Calculations on Ru on In's site in InAlP2 [P-4m2] with r2SCAN yield a Bader charge of the Ru atom in charge state +1 of 0.25 e and a Bader charge of the Ru atom in charge state 0 of 0.23 e.

With r2SCAN, we obtain for Ru on the Sc site in cubic Sc2O3 (at the 8a Wyckoff position with 6 O nearest neighbours, average distance 2.12 Å) a Bader charge of the Ru atom in charge state -4 of -0.10 e.

Calculations on Ru on the Al site in Al1 As8 Ga7 [F-43m, #216] (chemically ordered alloy) with r2SCAN (remark: this charge state isn't settled) yield a Bader charge of the Ru atom in charge state -1 of 0.02 e.

Calculations on a Ru interstitial defect in Al3 N4 Y1 [Cm, #8] (chemically ordered alloy) with r2SCAN (remark: the guest may have taken a host atom's site) yield a Bader charge of the Ru atom in charge state +1 of 0.27 e.